Compound  Space group  Functional  net spin moment [μ_B/atom]
NaAgBeSiS₄  I4̄, No. 82  r²SCAN  0.00
Mg9Ni4Cu5Sb9  I-4m2  r²SCAN+rVV10  0.00
Mg₂IrGe  P6₃/mmc, No. 194  r²SCAN  0.00
NaHf₂Nb₂Ge₂O  P4/nmm, No. 129  GGA-PBEsol  0.00
Sc₄Hf₃Zr₂C₆N₂HF  R3m, No. 160  r²SCAN  0.00
Mg₂Hf₃O₈  P4₃32, No. 212  r²SCAN  0.00
Cu3AsS4  P-43m  r²SCAN  0.00
V₄CoNi₃Cu₄  Pm, No. 6  r²SCAN  0.00